## amorphous InGaZnO4, O atom (bonded to 2 Ga and 2 Zn; 3.98 Å from the defect) at an O vacancy (charge 0; the missing O was bonded to 2 In, 1 Ga and 1 Zn; nearest metals In at 1.9 Å, Zn at 2.0 Å, Ga at 2.0 Å, In at 2.1 Å and Zn at 3.3 Å)
LAK on r²SCAN geometries results
remark: such values missed their lab check; a learned potential made the glass; the sign means little, as η is near 1
oxygen-17 quadrupolar coupling C_Q: -2.66 MHz

## amorphous Ga2O3, O atom (bonded to 3 Ga; 3.15 Å from the defect) at an O vacancy (charge +2; the missing O was bonded to 3 Ga; nearest metals Ga at 2.6 Å, Ga at 2.8 Å, Ga at 2.8 Å, Ga at 3.0 Å and Ga at 3.2 Å)
HSE06 on r²SCAN geometries results
remark: such values missed their lab check; a learned potential made the glass
oxygen-17 quadrupolar coupling C_Q: 6.04 MHz

## non-crystalline In–Ga–Zn oxide with [In]:[Ga]:[Zn] = 5:1:3, O atom (bonded to 1 In, 1 Ga and 1 Zn; 4.00 Å from the defect) at interstitial H (charge +1; as a hydroxyl; nearest metals In at 2.6 Å, Zn at 2.6 Å, In at 2.6 Å, In at 2.6 Å and In at 2.7 Å)
LAK on r²SCAN geometries results
remark: such values missed their lab check; a learned potential made the glass
oxygen-17 quadrupolar coupling C_Q: 5.12 MHz

## non-crystalline In–Ga–Zn oxide with [In]:[Ga]:[Zn] = 4:2:3, O atom (bonded to 2 In, 1 Ga and 1 Zn at 1.85 to 2.24 Å), defect-free, melt-quenched sample 2
DFT (r2SCAN) results
remark: such values missed their lab check; a learned potential made the glass; the sign means little, as η is near 1
oxygen-17 quadrupolar coupling C_Q: -2.58 MHz
EFG asymmetry parameter η: 0.96

## non-crystalline In–Ga–Zn oxide with [In]:[Ga]:[Zn] = 2:2:1, O atom (bonded to 3 Ga at 1.82 to 1.91 Å), defect-free, melt-quenched sample 2
LAK on r²SCAN geometries results
remark: such values missed their lab check; a learned potential made the glass
oxygen-17 quadrupolar coupling C_Q: 5.47 MHz

## non-crystalline In–Ga–Zn oxide with [In]:[Ga]:[Zn] = 2:1:1, O atom (bonded to 2 In and 1 Ga; 3.15 Å from the defect) at interstitial H (charge +1; as a hydroxyl; nearest metals Zn at 2.5 Å, In at 2.6 Å, In at 2.7 Å, In at 2.9 Å and In at 3.2 Å)
LAK on r²SCAN geometries results
remark: such values missed their lab check; a learned potential made the glass
oxygen-17 quadrupolar coupling C_Q: 4.13 MHz

## amorphous indium gallium oxide with an atomic In:Ga ratio of 3:1, O atom (bonded to 3 In and 1 Ga at 1.85 to 2.62 Å), defect-free, melt-quenched sample 3
r²SCAN with semicore states results
remark: such values missed their lab check; a learned potential made the glass
oxygen-17 quadrupolar coupling C_Q: 4.86 MHz

## amorphous indium gallium oxide with an atomic In:Ga ratio of 1:2, O atom (bonded to 3 Ga; 3.39 Å from the defect) at interstitial H (charge -1; as H on metal; nearest metals In at 1.9 Å, In at 1.9 Å, Ga at 2.7 Å, Ga at 2.8 Å and Ga at 3.3 Å)
LAK on r²SCAN geometries results
remark: such values missed their lab check; a learned potential made the glass; usually not the lowest form at this charge
oxygen-17 quadrupolar coupling C_Q: 4.73 MHz

## amorphous In2O3, O atom (bonded to 4 In; 2.54 Å from the defect) at interstitial H (charge -1; as H on metal; nearest metals In at 1.9 Å, In at 1.9 Å, In at 2.7 Å, In at 2.7 Å and In at 3.4 Å)
HSE06 on r²SCAN geometries results
remark: such values missed their lab check; a learned potential made the glass; usually not the lowest form at this charge; includes a lasting rearrangement of the glass
oxygen-17 quadrupolar coupling C_Q: -2.35 MHz

## amorphous gallium zinc oxide with an atomic Ga:Zn ratio of 1:5, O atom (bonded to 1 Ga and 2 Zn; 3.10 Å from the defect) at an O vacancy (charge 0; the missing O was bonded to 1 Ga and 2 Zn; nearest metals Ga at 1.6 Å, Zn at 1.7 Å, Zn at 2.4 Å, Zn at 2.8 Å and Zn at 2.8 Å)
LAK on r²SCAN geometries results
remark: such values missed their lab check; a learned potential made the glass
oxygen-17 quadrupolar coupling C_Q: -3.98 MHz

## non-crystalline In–Ga–Zn oxide with [In]:[Ga]:[Zn] = 2:1:2, O atom (bonded to 2 In and 1 Zn; 3.67 Å from the defect) at interstitial H (charge -1; as a hydroxyl; nearest metals Zn at 2.3 Å, Zn at 2.4 Å, In at 2.5 Å, In at 2.7 Å and In at 3.3 Å)
DFT (r2SCAN) results
remark: such values missed their lab check; a learned potential made the glass; metals trap two of the electrons, and in HSE06 such forms are almost never as stable as charge +1; includes a lasting rearrangement of the glass
oxygen-17 quadrupolar coupling C_Q: 3.52 MHz
EFG asymmetry parameter η: 0.38

## non-crystalline In–Ga–Zn oxide with [In]:[Ga]:[Zn] = 3:1:1, O atom (bonded to 2 In, 1 Ga and 1 Zn; 2.89 Å from the defect) at interstitial H (charge -1; as H on metal; nearest metals In at 1.9 Å, In at 1.9 Å, Ga at 2.7 Å, Zn at 3.0 Å and Zn at 3.0 Å)
LAK on r²SCAN geometries results
remark: such values missed their lab check; a learned potential made the glass; usually not the lowest form at this charge; includes a lasting rearrangement of the glass
oxygen-17 quadrupolar coupling C_Q: 2.58 MHz